With transition-state theory on RPBE with r2SCAN+rVV10's prefactor, we obtain for isolated Ta_ad on W(110) (biaxial tension, ε = 3%) (remark: not checked against measurements) a hopping rate per path in the easiest direction at 25 °C of 0.13 s⁻¹, a hopping rate per path in the easiest direction at 100 °C of 55 s⁻¹, a hopping rate per path in the easiest direction at 250 °C of 54000 s⁻¹ and a hopping rate per path in the easiest direction at 400 °C of 2.4e+06 s⁻¹.
With transition-state theory on PBEsol with r2SCAN+rVV10's prefactor, we obtain for a single W adatom on Cu(111) with Ni in a quarter of its top layer (remark: not checked against measurements; the added element's arrangement is assumed) a hopping rate per path in the easiest direction at 25 °C of 0.012 s⁻¹, a hopping rate per path in the easiest direction at 100 °C of 8.2 s⁻¹, a hopping rate per path in the easiest direction at 250 °C of 14000 s⁻¹ and a hopping rate per path in the easiest direction at 400 °C of 910000 s⁻¹.
With transition-state theory on RPBE with PBEsol's prefactor, we obtain for a lone Pt adatom on Pt(111) strained biaxially by +3% (remark: not checked against measurements) a hopping rate per path in the easiest direction at 25 °C of 270000 s⁻¹, a hopping rate per path in the easiest direction at 100 °C of 6.8e+06 s⁻¹, a hopping rate per path in the easiest direction at 250 °C of 2.7e+08 s⁻¹ and a hopping rate per path in the easiest direction at 400 °C of 2.1e+09 s⁻¹.